First-principles data

MgCuO2 (P21/m) by r2SCAN meta-GGA → formation enthalpy -1.8 eV per atom
NiCu2Al (F-43m) by SevenNet-0 (machine-learned potential) → formation enthalpy -0.3 eV per atom
monoclinic SnHfS2Te2 (Pm) by PBE+D3(BJ) → formation enthalpy -0.7 eV per atom
tetragonal MgSrO4 (I422) by PBEsol+D3 → formation enthalpy -1.8 eV per atom
tetragonal CuTaCo2 (P4/mmm) by DFT (PBE) → formation enthalpy -0.1 eV per atom
tetragonal PdSe (palladium(II) selenide) (P42/m) by MACE-MPA-0 (machine-learned potential) → formation enthalpy -0.3 eV per atom
monoclinic AlTaO4 (aluminum tantalate) (Pc) by DFT (PBEsol) (remark: doubtful: it includes the strain energy of another functional's geometry) → formation enthalpy -3.0 eV per atom
WTa3STe7 (Pm) by r2SCAN+rVV10 → formation enthalpy -0.4 eV per atom
hexagonal Mg2Ni by DFT (PBE) → formation enthalpy -0.2 eV per atom [experiment: formation enthalpy -12.4 kcal/mol, or -0.179 eV/atom (hexagonal, 298 K)]
monoclinic ordered PbSe0.2Te0.8 (C2/m) by DFT (PBE) → formation enthalpy -0.4 eV per atom
Mg2GeTiO6 (Cc) by SevenNet-l3i5+D3(BJ) (machine-learned potential) → formation enthalpy -2.5 eV per atom
tetragonal SbO2 (diantimony tetroxide) (P42/mnm) by PW91 → formation enthalpy -1.1 eV per atom [experiment: Sb2O4 (phase not stated): formation enthalpy -895 kJ/mol (298 K)]